First-principles data

crystal, case, method, remark, d_min(O–Zr) [Å], O-Zr bond length (max) [Å], O–Hf bond length to the adsorbate [Å]
"hydroxylated m-ZrO₂(1̄11) with 2.3 terminal OH, 2.3 bridging OH and 2.3 H₂O per nm²", "surface O atom (bonded to 3 Zr, and to Hf of the adsorbate; 1.7 Å below the adsorbate-free surface's top heavy atom) beside the adsorbed product of the step O-H* + Hf(NEtMe)4 → O-Hf(NEtMe)3* + HNEtMe, adsorbed at an areal density of 0.75/nm²", r²SCAN+rVV10, the product may have lower forms, 2.12, 2.39, 2.29